Calculated properties

Task: estimate the r²SCAN result for ZrSe in Pnma.
Answer: pressure coefficient of the highest-frequency mode 3.5 cm-1/GPa, mode gamma of the highest-energy phonon 1.71, min. Grüneisen γ (modes ≥ 50 cm-1) 0.5 and bulk modulus 111 GPa

Q: What does r2SCAN + spin-orbit coupling give for valence-band holes in BaBi2O4 in R-3m, no. 166?
A: The Seebeck coefficient α for a doping density of 1e+18/cm³ at 300 K is 670 μV K⁻¹, the Seebeck coefficient α for a doping density of 1e+19/cm³ at 300 K is 472 μV K⁻¹, the Seebeck coefficient α for a doping density of 1e+20/cm³ at 300 K is 275 μV K⁻¹ and the Seebeck coefficient α for a doping density of 1e+21/cm³ at 300 K is 93 μV K⁻¹.

Task: estimate the r2SCAN+rVV10 result for CaS2Sr in P4/nmm, no. 129 (at 300 K).
Answer: lattice thermal conductivity along the a axis within a single 100 nm grain 7.2 W/m·K, intragranular κ_lat along the b axis (grain size 100 nm) 7.2 W/m·K and c-axis κph within one 100 nm crystallite 3.6 W/m·K

Q: What does r2SCAN+rVV10 and r2SCAN give for F2Pd in P2_1/c, no. 14?
A: The wavenumber of the most intense infrared band is 525 cm⁻¹, the IR intensity of the most intense mode is 303 km/mol, the total integrated IR intensity is 523 km/mol and the highest LO frequency of the IR-active modes is 577 cm⁻¹.